With PBE+D3, we obtain for neutral V(S) in a sheet of gallium monosulfide (36-atom cell) an electron affinity of 4.80 eV.

With DFT-LDA, we obtain for a sheet of In2SeS (P63mc) (3 layers) (remark: doubtful) an electron affinity of 5.39 eV.